Calculated properties

We ran r²SCAN on HSE06 geometries on the $\mathrm{Ru_{Si}}$ defect in 4H-SiC (4H polytype, charge +1, spin 1/2, on the hexagonal site of Si, about C1 symmetry, nucleus: Si with 4 C at 1.88 to 1.90 Å, 3.12 Å from the atom with the most spin) (remark: sensitive to the k-mesh) and found that its net unpaired spin inside the atomic Voronoi polyhedron is 0.015 electrons.
When the $\mathrm{Te_{O}}$ defect in baddeleyite-type HfO$_2$ (charge -1, spin 1/2, on the O site with 3 Hf at a mean 2.08 Å, about C1 symmetry, nucleus: Te with 4 Hf at 2.58 to 2.91 Å and 4 O at 2.68 to 2.95 Å, part of the defect, 2.58 Å from the atom with the most spin) is calculated with r²SCAN on HSE06 geometries, the net unpaired spin inside the atomic Voronoi polyhedron is 0.010 electrons.